Calculated properties

We ran LDA (VWN) on PdNi2Al in P4/mmm and found that its N(E) within ~0.2 eV of EF is 1.014 states/eV per atom, its Fermi-surface average of vF is 2.425 10⁵ m/s, its spin polarization around the Fermi energy is -27.04 % and its maximum local spin moment is 0.248 μ_B.
When AgMgAlTe3 in Cm is calculated with r2SCAN, the enthalpy of formation is -0.62 eV/atom.
When TaNb2Mo3 in Cmmm is calculated with HSE06, the enthalpy of formation is -0.16 eV/atom.
When CrAg3Te4 in P-43m is calculated with LDA, the N(E) within ~0.2 eV of EF is 0.440 states/eV per atom, the spin polarization around the Fermi energy is 57.77 % and the maximum local spin moment is 2.186 μ_B.
When Mg4ZnS4Te in I-4 is calculated with PBEsol, the enthalpy of formation is -1.15 eV/atom.
When potassium sulfhydrate in I4/m is calculated with r2SCAN-L, the calculated E_gap is 3.81 eV.
We ran PBEsol on Cd2Si2AsP3 in C2 and found that its enthalpy of formation is -0.18 eV/atom.
When MgZn2SSe2 in I-4m2 ((100)-plane biaxial strain: +2%) is calculated with PBEsol, the atomic volume is 23.0 Å^3/atom.
When KMg4Sb3 in P4/mmm is calculated with r2SCAN, the lowest zone-centre optic mode frequency (negative when imaginary) is 42.12 cm^-1.
We ran PBEsol on Cu2TlAlSe4 in I-4 and found that its K0 is 64 GPa.
When dimagnesium titanate in C2/m is calculated with r2SCAN, the atomic volume is 11.6 Å^3/atom.
We ran r2SCAN on Ta2V2WMn in P4mm and found that its calculated density is 13.15 g cm⁻³, its average distance from each atom to its closest neighbor is 2.626 Å, its lattice constant a is 3.070 Å, its unit-cell parameter c is 9.415 Å and its mean Mn-site bond distance (CN = 14) is 2.812 Å.